First-principles data

At the rSCAN level, OSn (Pmn2₁) (-1% uniaxial deformation along [001]) shows a directionally averaged hole effective mass (harmonic mean) of 0.866 m_0.
According to r²SCAN, ordered Ba₀.₅Sr₀.₅ZrO₃ (P4/mmm) ((001) in-plane biaxial strain of +3.6%, no out-of-plane cell relaxation) has an E(ε) − E(0) of 42.15 meV atom⁻¹ and a mean in-plane stress σ∥ (positive = tensile) of 12.04 GPa.
At the r²SCAN+D3(BJ) level, TlAlNP (R3m) (at 3 GPa) shows a DOS at EF of 0.276 states/eV per atom.
At the GGA-PBE level, Fe₂O₆SnSr (P4/mmm) shows a volume of 11.4 Å³ per atom.